{"formula": "InGa2Al3N6", "sg": "No. 156", "case": "-0.8% equibiaxial strain in (10-10)", "xc": "DFT-PBE", "atomic volume [Å³ per atom]": 11.7}
{"formula": "Th2Sn", "sg": "I4/mcm", "case": "on the lattice of Th2Ge", "xc": "DFT-r2SCAN", "lowest zone-centre optic mode frequency (negative when imaginary) [cm-1]": 78.01}
{"formula": "Ga4TeSe3", "sg": "P3m1", "xc": "PBE+D3(BJ)", "harmonic average of the effective mass of holes over crystal directions [m_0]": 0.152}
{"formula": "ZrTaSi2", "sg": "No. 6", "xc": "MACE-MPA-0 (machine-learned potential)", "atomic volume [Å³ per atom]": 16.4}